Computed values

formula  symmetry  case  functional  result
alpha-LiIO3  -  -0.8% biaxial strain in the (0001) plane  PET-OMAD-S+D3(BJ) (machine-learned potential)  E(ε) − E(0) 0.690 meV per atom; half-trace of the in-plane stress tensor (compression negative) -1.148 GPa
orthorhombic Ag1 K2 Sb1  Cmcm  -2.25% uniaxial strain along [100], other dimensions held  r2SCAN meta-GGA  computed direct band gap 1.608 eV
orthorhombic N1 V1 Zr2  Immm  -  HSE06 hybrid DFT  density of states within about 0.2 eV of the Fermi energy 0.735 states/eV per atom; Fermi velocity averaged over the Fermi surface 2.772 10⁵ m/s
cubic Pd1 Pt1 Zn1 Zr1  F-43m  -  HSE06 hybrid DFT  density of states within about 0.2 eV of the Fermi energy 0.468 states/eV per atom; Fermi velocity averaged over the Fermi surface 6.283 10⁵ m/s